diamond (Fd-3m) with Te on 1.56% of the C sites (2.8×10²¹ cm⁻³), periodic array of neutral dopants, at the undoped r2SCAN lattice, site symmetry 3m, no spin-orbit coupling / LAK on r²SCAN geometries (remark: not checked against measurements; another form is close in energy, and other methods may prefer it) / Te p level centre in the conduction band, measured from the valence-band maximum: 5.48 eV / bottom of the Te p level in the conduction band (above the valence band edge): 4.96 eV / E_top of the Te p conduction-band level, E − E_VBM: 5.79 eV / occupancy of the Te-derived p level in the CB: 0.0 % / share on Te of the Te p level in the conduction band: 32 %